First-principles data

We ran PBE+D4 on cubic copper(II) selenide(110) surface [#216] (7.6 Å thick layer) and found that its work function φ is 5.66 eV.
When orthorhombic BaSrBi(100) surface [#44] (10.3 Å thick layer) is calculated with PBE+D3, the work function φ is 2.27 eV.
When the (010) surface of Hf4CN [Cmmm] (3.8 Å film) is calculated with DFT-PBE, the work function φ is 3.71 eV.
When orthorhombic Na2PtO2(010) surface [#71] (7.0 Å thick layer) is calculated with rVV10, the work function φ is 3.34 eV.
We ran DFT (LDA) on the (001) surface of Li4RhH4 [I4/m] (8.1 Å film) and found that its work function φ is 2.98 eV.
In the lab, Ag (fcc, Fm-3m) shows a work function of 4.26 eV. We ran MS2 on hcp silver(0001) surface (7.1 Å thick layer) (remark: doubtful: the k-mesh, or the interpolation on it, may be too coarse) and found that its work function φ is 4.54 eV.
Experiment gives Bi (A7, R-3m) a work function of 4.36 eV (photoelectric). When rhombohedral bismuth(0001) surface (7.8 Å thick layer) is calculated with DFT (LDA), the work function φ is 4.43 eV.
We ran DFT-r2SCAN on orthorhombic WSiGe(010) surface [#59] (8.1 Å thick layer) and found that its work function φ is 4.58 eV.
Experiment gives Zr (α, P63/mmc) a work function of 4.05 eV. When hexagonal close-packed zirconium(0001) surface (12.8 Å thick layer) is calculated with RPBE, the work function φ is 4.09 eV.
When orthorhombic PdNiGe2(010) surface [#26] (6.0 Å thick layer) is calculated with DFT-r2SCAN, the work function φ is 4.18 eV.
We ran PBE+D3(BJ) on a 2D sheet of monoclinic BiTaS4 [#8] (thickness of 4 layers) and found that its work function φ is 6.11 eV.
As measured, Te (hexagonal, P3121) has a work function of 4.95 eV. We ran DFT-HSE06 on trigonal tellurium(0001) surface (21.9 Å thick layer) and found that its work function φ is 4.91 eV.